First-principles data

We ran PBEsol ΔSCF on HSE06 geometries on a Si atom (bonded to 3 O at 1.61 to 1.62 Å and 1 S at 2.10 Å; bonded to the added S; 1.7 Å into the amorphous SiO2 from the interface) at an N dangling bond (backed by two Si) with S in place of the N (charge 0; 2.1 Å into the amorphous SiO2 from the interface) in a stack of N-incorporated SiO2 on Si(001) (remark: atoms' shifts narrowly missed their lab check; one small model of the interface; the frozen core made Si's shifts 12% too large in test molecules) and found that its change in the same atom's Si 2p binding energy on introducing the defect is 0.06 eV, its Si 2p binding-energy shift excluding final-state screening, vs. the same atom with no defect is 0.30 eV and its Si 2p ΔBE, final-state part (with defect minus without, same atom) is -0.24 eV. When a Si atom (bonded to 1 F at 1.57 Å and 3 O at 1.60 to 1.62 Å; bonded to the added F; 3.7 Å into the amorphous SiO2 from the interface at the Si face (0001) of 4H-SiC) at an O dangling bond (backed by one Si) with F in place of the O (charge 0; 3.3 Å into the amorphous SiO2 from the interface at the Si face (0001) of 4H-SiC) in a stack of 4H-SiC slab with SiO2-covered polar surfaces is calculated with r2SCAN ΔSCF on HSE06 geometries (remark: atoms' shifts narrowly missed their lab check; one small model of the interface; the frozen core made Si's shifts 12% too large in test molecules; includes this model's interface dipole), the Si 2p CLS vs. the mean BE inside defect-free 4H-SiC is 2.88 eV. We ran r2SCAN ΔSCF on a defect pair of a Ge substitutional and the Si self-interstitial in diamond cubic Si (charge +2, atom: Si with 9 Si at 2.46 to 2.78 Å and 1 Ge at 2.80 Å, part of the defect) (remark: such values missed their lab check; one k-point can split like atoms by about 0.3 eV; the frozen core may make Si's shifts 10 to 20% too large) and found that its ΔBE(Si 2p) vs. defect-free bulk is 1.92 eV, its initial-state term of ΔE_B(Si 2p) (defective minus perfect crystal) is 1.99 eV and its final-state relaxation contribution to the Si 2p BE shift from the perfect-lattice value is -0.07 eV.